{"compound": "amorphous InGaZnO4 surface with OH at an areal density of 6.9 nm⁻²", "system": "C atom (bonded to 3 H and N; C-N 1.46 Å) of intact adsorbed ZrCp(NMe2)3, adsorption density 0.86 nm⁻²", "method": "HSE06 ΔSCF on r²SCAN+rVV10 geometries", "remark": "not checked against measurements; one small patch, and a learned potential made the glass; the surface is metastable, as it has a lower form; at best metastable, as a reacted form is lower", "C 1s BE shift vs. C bonded to 3 H and N in ZrCp(NMe2)3(g) [eV]": -1.04}